Computed values

formula  symmetry  functional  remark  ΔH<sub>mix</sub> relative to CuZr (Pm-3m) and CuPd (Pm-3m) [meV/atom]
Cu4Zr3Pd  Im-3m  PBEsol  doubtful: the cell and its end members may not have kept one structure  6.948